{"formula": "(111) Ta2Ti3B6 surface", "sg": "#65", "xc": "r2SCAN", "surface energy per unit area [J/m2]": 3.3}
{"formula": "(10-16) SnZrSe4 surface", "sg": "#164", "xc": "r²SCAN+rVV10", "surface energy per unit area [J/m2]": 0.4}
{"formula": "(221) SnInCo2 surface", "sg": "#225", "xc": "r2SCAN", "surface energy per unit area [J/m2]": 1.0}
{"formula": "(010) Ta2Bi4O11 surface", "sg": "#2", "xc": "r2SCAN", "surface energy per unit area [J/m2]": 0.6}
{"formula": "(31-1) BeGeAsP surface", "sg": "#9", "xc": "r2SCAN", "surface energy per unit area [J/m2]": 1.1}
{"formula": "(101) Sr3SiO5 surface", "sg": "#130", "xc": "r2SCAN", "surface energy per unit area [J/m2]": 1.0}
{"formula": "Bi3SbTe6", "sg": "P21/m", "case": "(20-5) surface", "xc": "r²SCAN+D4", "remark": "may be polar", "surface energy per unit area [J/m2]": 0.2}
{"formula": "(10-2) Co2Zr6N surface", "sg": "#14", "case": "no spin", "xc": "r2SCAN", "surface energy per unit area [J/m2]": 1.9}
{"formula": "(20-21) GaTi4N2 surface", "sg": "#194", "xc": "r2SCAN", "surface energy per unit area [J/m2]": 2.0}
{"formula": "Bi3AuO6", "sg": "P2/m", "case": "(111) surface", "xc": "r2SCAN", "surface energy per unit area [J/m2]": 0.4}
{"formula": "(010) Mo4Gd4O11 surface", "sg": "#55", "xc": "r2SCAN", "surface energy per unit area [J/m2]": 1.5}
{"formula": "(100) TaRhSr2O6 surface", "sg": "#87", "xc": "r2SCAN", "surface energy per unit area [J/m2]": 1.5}